DFT results

When the reaction Si2* → 2 Si* on Si-terminated tetragonal MoSi2(112) is calculated with harmonic transition-state theory on RPBE//rev-vdW-DF2 (remark: the saddle has no imaginary mode on a rigid slab; the surface itself rearranges), the log10 of the backward rate constant in s⁻¹ (300 °C, per site at unit coverages) is 10.7.